DFT results

La₂Mn₅B₄ (space group Fmmm, #69) was studied in DFT-PBEsol, where its volume equals 13 Å³ per atom.
Within DFT (LDA), Tl₂Sn₂S₃ (space group C2/c, #15) is found to have a calculated widest gap near the Fermi level of 0.635 eV and a calculated gap between filled and empty levels of 0.635 eV.
The (010) facet of Cu₂CdGeS₃Te (space group Cm, #8) (4.0 Å slab) was studied in DFT (r2SCAN), where its electron affinity equals 4.2 eV.
Within r²SCAN+SOC, Sr₂Pd₃ZnAlGa₃ (space group Cm, #8) (remark: doubtful: it includes the strain energy of another functional's geometry) is found to have a formation energy of -0.7 eV per atom.
Within DFT-PBEsol, the (010) facet of LiC₂HO₂ (space group P-1, #2) (14.1 Å slab) is found to have a calculated smallest direct gap of 2.983 eV.
Ba2Ir3O9 (space group I23) was studied in r²SCAN+SOC, where its density of states within about 0.4 eV of the Fermi level equals 0.473 states/eV per atom.
Within hybrid DFT (HSE06), Cs2TlSb (space group P21/m) is found to have a calculated widest gap near the Fermi level of 0.849 eV and a calculated gap between filled and empty levels of 0.849 eV.
Within DFT (r2SCAN), I substituting for S in RbTlS (space group P3m1) (1 in 9) (remark: doubtful) is found to have a substitution energy of 0.6 eV.
Within DFT (r2SCAN), a neutral Be interstitial in NaLiBe2As2 (space group P-3m1) (54-atom cell) is found to have a largest shift of a host atom of 1.349 Å.
Within rVV10, USb (space group Pm-3m) is found to have a magnetic moment of 1.5 μB per atom.
A (101) slab of Mn₃N₂ (roughly 11 Å in thickness, outermost Mn sites occupied by Fe) was studied in vdW-DF-C09, where its density of states within about 0.2 eV of the Fermi level equals 0.976 states/eV per atom, its spin polarisation near the Fermi level equals 20.21 % and its largest spin moment on one atom equals 2.281 μB.
Within DFT-PBEsol, the (11-20) facet of La₃Bi₂S (space group P-3m1, #164) (4.5 Å slab) is found to have a surface energy of 0.8 J/m².
A (100) slab of FePt₈ (parent-cubic {110} orientation, thickness of about 8 Å, with replacement of the outermost platinum by copper) was studied in DFT (r2SCAN), where its work function equals 4.7 eV.
Within DFT (r2SCAN), the (100) surface of La2AgGa2 (space group P4/mbm) (14.2 Å film) is found to have a mean distance to the nearest neighbour of 2.925 Å, a distance between the film's outermost nuclei of 13.14 Å and a shortest distance between two atoms of 2.728 Å.
Within hybrid DFT (HSE06), the (10-10) facet of SrAu₂In (space group P6₃/mmc, #194) (8.3 Å slab) is found to have a work function of 3.4 eV.
Within hybrid DFT (HSE06), the (11-20) facet of Ti₂Ta₂Ru₃Cu (space group R3m, #160) (4.4 Å slab) (remark: doubtful: it includes the strain energy of another functional's geometry) is found to have a surface energy of 2.4 J/m².